Computed values

DFT (PBEsol) predicts that ordered Zr₁.₅Ti₁.₅CN₂ (Cm) (uniaxial strain ε = +1% along [010]) has a volume of 10.9 Å³ per atom. PET-OMat-S (machine-learned potential) gives Zr₆BSnSi (P6̄2m) a volume of 19.8 Å³ per atom.